At the r2SCAN level, tetragonal TaNi₄PtTe₂ (I4/mmm, #139) shows a density of 10.11 g/cc, a cohesion energy of 4.96 eV atom⁻¹ and a DOS at the Fermi level of 0.442 per eV per atom.
According to r2SCAN, cubic Nb₁₅MoCo₁₆Sn₁₆(100) (I-43m, #217) (spin-restricted) has a surface energy σ of 2.4 J/m^2.
According to r2SCAN, monoclinic Ni₃Cd₂Sn (Cm, #8) has a density of 8.39 g/cc, a formation energy ΔEcp relative to the most competing phases of 62 meV atom⁻¹, a cohesion energy of 3.27 eV atom⁻¹ and a DOS at the Fermi level of 0.41 per eV per atom.
At the r2SCAN level, orthorhombic TiTaAl₂ (Pmmn, #59) shows a net spin moment of 0.0 Bohr magnetons per atom.
At the HSE06 level, tetragonal Cs₂(N₃)I (P4/mbm, #127) shows a calculated minimum vertical gap between the valence and conduction bands of 5.36 eV.
At the r2SCAN level, rhombohedral TiTa₄N₃ (R-3m, #166) shows a bulk modulus K of 291 GPa.
At the optB86b-vdW level, hexagonal GaAlTe₂ (P6₃mc, #186) shows a net spin moment of 0.0 Bohr magnetons per atom.
At the r2SCAN level, tetragonal NdPaO₄ (P4/mmm, #123) shows a bulk modulus K of 167 GPa.
At the HSE06 level, AgCd4Al(BF4)4F12 (P-1) shows a calculated bandgap of 1.9 eV.
At the r2SCAN level, orthorhombic Hf₃PdSb₇ (Pmm2, #25) shows a density of 9.43 g/cc, a formation energy ΔEcp relative to the most competing phases of 95 meV atom⁻¹, a cohesion energy of 4.11 eV atom⁻¹ and a DOS at the Fermi level of 0.37 per eV per atom.
According to a hydrogen-like model (on r²SCAN's band mass), P on Ge's site in Ba4Ga8Ge15 (I-42m) (remark: a hydrogen-like estimate) has a P donor ionization energy of 0.01 eV and a distance of the deepest charge transition level from the closer band edge of 0.01 eV.
According to r2SCAN, hexagonal Zr₃Ta₂N₄(10-13) (P6₃/mmc, #194) has a surface energy σ of 2.3 J/m^2.
At the r2SCAN level, the (101) surface of ThSiC2 (I-42d) shows a surface energy σ of 1.4 J/m^2.
At the r2SCAN level, rhombohedral Al₃RuO₆ (R-3, #148) shows a formation energy per atom of -2.7 eV atom⁻¹.
According to r2SCAN, cubic hafnium(IV) nitride(110) has a surface energy σ of 2.4 J/m^2.
At the r2SCAN level, tetragonal Nd₂Ni₂In(112) (I4₁/amd, #141) (spin-restricted) shows a surface energy σ of 1.1 J/m^2.
According to r2SCAN, tetragonal Hf₃Os₂InBi (I4/mmm, #139) has a density of 14.24 g/cc, a formation energy ΔEcp relative to the most competing phases of 42 meV atom⁻¹, a cohesion energy of 6.23 eV atom⁻¹ and a DOS at the Fermi level of 0.23 per eV per atom.
At the r²SCAN+rVV10 level, NiRhBi4 (P21/c) shows a bulk modulus K of 88 GPa.
According to r2SCAN, orthorhombic Li₃Ta₈Ir₈Al₃Sn₅ (Pmm2, #25) has a net spin moment of 0.0 Bohr magnetons per atom.
According to r2SCAN, tetragonal Tl₂CdGeS₄ (I-42m, #121) has a net spin moment of 0.0 Bohr magnetons per atom.
According to r2SCAN, monoclinic CsGaTe₂ (C2/c, #15) has a net spin moment of 0.0 Bohr magnetons per atom.
At the r2SCAN level, monoclinic Al₂GeO₅ (C2/c, #15) shows an elastic shear modulus of 138 GPa and a Young's modulus E of 347 GPa.
According to r2SCAN, orthorhombic Sr₂Au₂O₇ (Imma, #74) has a formation energy per atom of -1.2 eV atom⁻¹.
At the revTPSS level, cubic Yb₃InO (Pm-3m, #221) shows a formation energy per atom of -1.5 eV atom⁻¹.